crystal & symmetry & functional & calculated lowest direct bandgap [eV] \\
\hline
ZrBi$_2$SnO$_6$ & R3, rhombohedral & r2SCAN & 2.282 \\